Calculated properties

At the B2GP-PLYP-D3(BJ)//ωB97X-D3(BJ) level, the gas-phase dissociative ionization e⁻ + Hf(MeCp)Me → Hf(MeCp)⁺ + CH3 + 2 e⁻ (remark: not checked against measurements; a ground state's spin is unsure) shows a thermochemical threshold at 0 K of 8.91 eV. At the r2SCAN-D4//ωB97X-D3(BJ) level, the gas-phase DEA reaction e⁻ + CdO → Cd + O⁻ (remark: not checked against measurements; the neutral has a lower form) shows a thermochemical threshold at 0 K of -0.40 eV. At the r2SCAN-D4//ωB97X-D3(BJ) level, the gas-phase ion-pair formation e⁻ + ZrF(NMe2)2 → ZrF(NMe2)⁺ + NMe2⁻ + e⁻ (remark: not checked against measurements) shows a thermochemical threshold at 0 K of 9.51 eV. At the ωB97M-V//ωB97X-D3(BJ) level, the gas-phase dissociative ionization e⁻ + Y(iPr-fmd)2 → Y(iPr-fmd) + iPr-fmd⁺ (rearranged) + 2 e⁻ (iPr-fmd: N,N'-diisopropylformamidinato) (remark: not checked against measurements) shows a thermochemical threshold at 0 K of 10.24 eV. At the PBE0-D3(BJ)//ωB97X-D3(BJ) level, the gas-phase dissociative ionization e⁻ + Hf(NMe2)2(OMe) → Hf(NMe2)(OMe) + NMe2⁺ + 2 e⁻ (remark: not checked against measurements; a ground state's spin is unsure; the ion is taken intact, though it has a lower isomer) shows a thermochemical threshold at 0 K of 12.44 eV. At the CCSD(T)//ωB97X-D3(BJ) level, ion-pair production in the gas phase (e + TaO2H → Ta(O)H⁺ + O⁻ + e) (remark: not checked against measurements; a ground state's spin is unsure) shows a thermochemical threshold at 0 K of 13.56 eV. According to ωB97M-V//ωB97X-D3(BJ), the reaction AlI3(g) + e⁻ → AlI2⁻(g) + I(g) (remark: not checked against measurements) has a thermochemical threshold at 0 K of 0.54 eV. At the CCSD(T)//ωB97X-D3(BJ) level, the gas-phase ion-pair formation e⁻ + RuCl(OH) → Ru(OH)⁺ + Cl⁻ + e⁻ (remark: not checked against measurements) shows a thermochemical threshold at 0 K of 8.38 eV. According to ωB97M-V//ωB97X-D3(BJ), dissociative electron capture by HfCl2(OH)2 in the gas phase giving HfCl2(OH) + OH⁻ (remark: not checked against measurements) has a thermochemical threshold at 0 K of 4.04 eV. At the ωB97M-V//ωB97X-D3(BJ) level, the gas-phase reaction e + GeClBr2 → GeClBr + Br⁺ + 2e (remark: not checked against measurements) shows a thermochemical threshold at 0 K of 13.03 eV. At the r2SCAN-D4//ωB97X-D3(BJ) level, the gas-phase ion-pair formation e⁻ + Ga(EtCp)Me → Ga(EtCp)⁺ + CH3⁻ + e⁻ (remark: not checked against measurements) shows a thermochemical threshold at 0 K of 8.25 eV. According to ωB97M-V//ωB97X-D3(BJ), the gas-phase dissociative ionization e⁻ + SiHMe(OEt) → SiH(OEt) + CH3⁺ + 2 e⁻ (remark: not checked against measurements) has a thermochemical threshold at 0 K of 11.86 eV. According to PBE0-D3(BJ)//ωB97X-D3(BJ), the process e⁻ + GaO(OH) → GaO⁻ + OH (DEA, gas phase) (remark: not checked against measurements) has a thermochemical threshold at 0 K of 1.20 eV. According to ωB97M-V//ωB97X-D3(BJ), the gas-phase dissociative ionization e⁻ + PtMe(cod) → PtMe + cod⁺ + 2 e⁻ (cod: 1,5-cyclooctadiene) (remark: not checked against measurements) has a thermochemical threshold at 0 K of 10.57 eV. According to PBE0-D3(BJ)//ωB97X-D3(BJ), the gas-phase dissociative ionization e⁻ + SnH3Ph → SnH2Ph + H⁺ + 2 e⁻ (remark: not checked against measurements) has a thermochemical threshold at 0 K of 16.69 eV. At the ωB97M-V//ωB97X-D3(BJ) level, ion-pair production in the gas phase (e + SiS2 → SiS⁺ + S⁻ + e) (remark: not checked against measurements) shows a thermochemical threshold at 0 K of 11.46 eV. At the PBE0-D3(BJ)//ωB97X-D3(BJ) level, the gas-phase ion-pair formation e⁻ + SH(NMe2) → SH⁻ + NMe2⁺ + e⁻ (remark: not checked against measurements; a ground state's spin is unsure; the ion is taken intact, though it has a lower isomer) shows a thermochemical threshold at 0 K of 8.93 eV. According to ωB97M-V//ωB97X-D3(BJ), the gas-phase dissociative electron attachment e⁻ + Nb(NtBu)(OH)3 → Nb(OH)3 + NtBu⁻ (remark: not checked against measurements; far from the other functionals; a ground state's spin is unsure) has a thermochemical threshold at 0 K of 5.20 eV. According to PBE0-D3(BJ)//ωB97X-D3(BJ), the gas-phase ion-pair formation e⁻ + SnMe(NMe2)3 → Sn(NMe2)3⁺ + CH3⁻ + e⁻ (remark: not checked against measurements) has a thermochemical threshold at 0 K of 8.93 eV. At the PBE0-D3(BJ)//ωB97X-D3(BJ) level, the gas-phase dissociative ionization e⁻ + InMe2(OH2) → InMe2⁺ + H2O + 2 e⁻ (remark: not checked against measurements) shows a thermochemical threshold at 0 K of 6.08 eV. At the CCSD(T)//ωB97X-D3(BJ) level, the gas-phase dissociative ionization e⁻ + Nb(OMe)2 → Nb(OMe) + OCH3⁺ (rearranged) + 2 e⁻ (remark: not checked against measurements) shows a thermochemical threshold at 0 K of 12.54 eV. According to r2SCAN-D4//ωB97X-D3(BJ), dissociative electron attachment to gas-phase WHCl5 yielding Cl⁻ and WHCl4 (remark: not checked against measurements) has a thermochemical threshold at 0 K of -1.14 eV. According to CCSD(T)//ωB97X-D3(BJ), the gas-phase ion-pair formation e⁻ + GeHMeCl2 → GeHCl2⁻ + CH3⁺ + e⁻ (remark: not checked against measurements) has a thermochemical threshold at 0 K of 10.22 eV. At the CCSD(T)//ωB97X-D3(BJ) level, the gas-phase dissociative ionization e⁻ + BCl(NH2)2 → BCl(NH2)⁺ + NH2 + 2 e⁻ (remark: not checked against measurements) shows a thermochemical threshold at 0 K of 12.33 eV.